Simulation summary

* Cu3PSe4 (P-43m), I substituting for Se, 1 in 16: GGA-PBEsol N(E) within ~0.4 eV of E_F 0.397 states/eV per atom
* CaRuFeP2 (I-4m2): HSE N(E) within ~0.4 eV of E_F 0.268 states/eV per atom